{"compound": "NNbO2Sr", "space_group": "P4mm", "method": "PBEsol", "remark": "without LO-TO splitting", "highest optical phonon frequency at Γ [cm-1]": 781}
{"compound": "V4AuCuC2", "space_group": "P-6m2", "method": "PET-MAD-S 1.6 (machine-learned potential)", "remark": "without LO-TO splitting", "highest optical phonon frequency at Γ [cm-1]": 717}